First-principles data

Within r2SCAN, an O vacancy with added H near the interface of orthorhombic HfO2(100) on amorphous SiO2 (0.7 Å into the orthorhombic HfO2 from interface 1) (remark: one site in one model; one charge is only metastable; the passivant doesn't stay bonded at the defect; the defect moves or rebonds away from this site; its depth differs with its charge; the same calculation in HSE06 missed its lab check) is found to have a thermodynamic transition level (+3/+2) with respect to the valence band maximum of orthorhombic HfO2 of 4.90 eV.
Within r2SCAN, interstitial H near the interface of orthorhombic HfO2(100) on amorphous Al2O3 (0.2 Å into the amorphous Al2O3 from interface 1, bonded to 1 O at charge +1, bonded to 2 Al at charge -1) (remark: one site in one model; its depth differs with its charge; the same calculation in HSE06 missed its lab check) is found to have a thermodynamic transition level (+1/-1) with respect to the valence band maximum of orthorhombic HfO2 of 3.16 eV.